DFT (r2SCAN) run on MnAu4 in I4/m, No. 87 finished: √⟨u_c²⟩ of Mn at 298 K = 0.095 angstrom, Mn RMS displacement ⊥ c at 298 K = 0.096 angstrom, √⟨u_c²⟩ of Au at 298 K = 0.095 angstrom, Au RMS displacement ⊥ c at 298 K = 0.094 angstrom
r2SCAN+SOC run on PbSnTe2 in R-3m, No. 166 (remark: The undoped crystal's own electrons and holes change the coefficient by 10 μV/K or more up to 10¹⁸ per cm³ at 300 K, up to 10¹⁹ at 600 K and up to 10²⁰ at 900 K, and the second set's often at heavier doping and lower temperature too. Those values hang on the gap, and on giving electrons and holes the same relaxation time. r2SCAN usually makes a gap too narrow. HSE06 gives these bands a gap of 0.06 eV) finished: intrinsic electron or hole concentration at 300 K = 4.4e+17 cm⁻³, intrinsic electron or hole concentration at 600 K = 4.2e+18 cm⁻³, intrinsic electron or hole concentration at 900 K = 1.8e+19 cm⁻³
r2SCAN+SOC run on ZrCu2P2 in P-3m1 (remark: The undoped crystal's own electrons and holes change the coefficient by 10 μV/K or more up to 10²¹ per cm³ at 300 K, up to 10²¹ at 600 K and up to 10²¹ at 900 K, and the second set's often at heavier doping and lower temperature too. Those values, of which some even have their sign reversed, hang on the overlap, and on giving electrons and holes the same relaxation time. r2SCAN can close a real gap. HSE06 gives these bands no gap) finished: Seebeck coefficient at zero doping and T = 300 K = -2 μV K⁻¹, Seebeck coefficient at zero doping and T = 600 K = -3 μV K⁻¹, Seebeck coefficient at zero doping and T = 900 K = -3 μV K⁻¹
r2SCAN and r2SCAN+rVV10 run on Mg2Al2S5 in P-3m1, No. 164 finished: highest polar LO phonon frequency = 596 cm-1
DFT (r2SCAN) run on LiSr4Si4N8F in P4nc, No. 104 finished: F_vib(50 K) = 81 meV/atom, F_vib(100 K) = 80 meV/atom, F_vib(200 K) = 72 meV/atom, F_vib(298 K) = 57 meV/atom, F_vib(600 K) = -21 meV/atom, F_vib(1000 K) = -178 meV/atom
DFT (r2SCAN) run on Cu8Ga2Al in C2/m, No. 12 finished: closest Cu–Ga contact distance = 2.50 angstrom, closest Cu–Al contact distance = 2.55 angstrom, closest Cu–Cu contact distance = 2.55 angstrom
HSE06+SOC run on rock salt KBr in Fm-3m, No. 225, negative charge carriers (e⁻) finished: Seebeck coefficient S at T = 300 K and doping concentration 1e+18 cm⁻³ = -368 μV K⁻¹, Seebeck coefficient S at T = 300 K and doping concentration 1e+19 cm⁻³ = -181 μV K⁻¹, Seebeck coefficient S at T = 300 K and doping concentration 1e+20 cm⁻³ = -53 μV K⁻¹
DFT (r2SCAN) run on Sc3FeC4 in Immm, No. 71 finished: average Sc vibrational frequency ωav = 265 cm-1, average Fe vibrational frequency ωav = 242 cm-1, average C vibrational frequency ωav = 564 cm-1
r2SCAN+U run on ZnCoPdO4 in Imma, No. 74 (remark: without LO-TO splitting) finished: highest phonon wavenumber at q = 0 (without LO–TO splitting) = 624 cm-1
DFT (r2SCAN) run on Cu2InAlSeS3 in P1 finished: static relative permittivity = 10
r2SCAN+rVV10 run on CsDyS2 in P6_3/mmc, No. 194 finished: isochoric specific heat capacity (298 K) = 0.262 J g⁻¹ K⁻¹
DFT (r2SCAN) run on Ba3ZnRu2O9 in P63/mmc, at 300 K finished: ω at 50% κph accumulation = 59 cm-1, ω at 90% κph accumulation = 206 cm-1